Calculated properties

formula  space group  system  functional  remark  result
SiGe  I-4m2  -  PBE+SOC  -  density of states within about 0.2 eV of the Fermi energy 0.360 states/eV per atom; average Fermi velocity 13.51 10⁵ m/s
MgFeO3  R-3  -  DFT (LDA)  -  density of states within about 0.2 eV of the Fermi energy 0.578 states/eV per atom; spin polarisation in the vicinity of the Fermi level -100 %; maximum site-projected spin moment 1.731 μB
HfB2  P6/mmm  lattice parameters set to AlB2 values  DFT-PBEsol  -  density of states within about 0.2 eV of the Fermi energy 0.084 states/eV per atom
FePtPdNi  Pmmm  -  DFT-PBEsol  -  density of states within about 0.2 eV of the Fermi energy 0.840 states/eV per atom; average Fermi velocity 3.019 10⁵ m/s; spin polarisation in the vicinity of the Fermi level -55.90 %; maximum site-projected spin moment 3.223 μB
Ta2CrN3  P-6m2  external pressure of 4 GPa  BLYP  doubtful  density of states within about 0.2 eV of the Fermi energy 0.526 states/eV per atom
ordered Sn0.125Si0.875  P3m1  +1% isotropic strain within the (0001) plane  DFT-PBEsol  -  density of states within about 0.2 eV of the Fermi energy 0.095 states/eV per atom; strain-induced change in total energy 2.683 meV atom⁻¹; half-trace of the in-plane stress tensor (compression negative) 1.933 GPa
FeBi2Se4  -  two-dimensional (2D) nanosheet  revPBE  -  density of states within about 0.2 eV of the Fermi energy 0.463 states/eV per atom; spin polarisation in the vicinity of the Fermi level -87.13 %; maximum site-projected spin moment 3.282 μB
CuGaSi  P4/nmm  -  DFT-PBEsol  -  density of states within about 0.2 eV of the Fermi energy 0.292 states/eV per atom
infinite-layer CaCoO2  P4/mmm  -  DFT-PBEsol  -  density of states within about 0.2 eV of the Fermi energy 0.746 states/eV per atom; average Fermi velocity 2.780 10⁵ m/s; spin polarisation in the vicinity of the Fermi level -73.04 %; maximum site-projected spin moment 1.525 μB
bcc In  -  -  DFT-r2SCAN  -  density of states within about 0.2 eV of the Fermi energy 0.452 states/eV per atom; average Fermi velocity 15.65 10⁵ m/s
NbRuC  P-62m  -  BLYP  -  density of states within about 0.2 eV of the Fermi energy 0.587 states/eV per atom
Ag3Cu2NiSn2  Pmm2  -1.5% isotropic strain within the (010) plane  MS2  -  density of states within about 0.2 eV of the Fermi energy 0.345 states/eV per atom
Nb4N2O  P-6m2  -  WC  -  density of states within about 0.2 eV of the Fermi energy 0.549 states/eV per atom
TaTe2  R-3m  under uniaxial strain of -1.5% in the [11-20] direction  PBE+D3(BJ)  -  density of states within about 0.2 eV of the Fermi energy 0.644 states/eV per atom; average Fermi velocity 5.015 10⁵ m/s; strain-induced change in total energy 1.605 meV atom⁻¹; axial stress under uniaxial loading (tensile positive) -1.329 GPa
TiW2NbSi4  Pmm2  under uniaxial strain of +1% in the [010] direction  DFT (LDA)  -  density of states within about 0.2 eV of the Fermi energy 0.475 states/eV per atom
Hg2PbP2  P-4m2  external pressure of 1.5 GPa  AM05  -  density of states within about 0.2 eV of the Fermi energy 0.425 states/eV per atom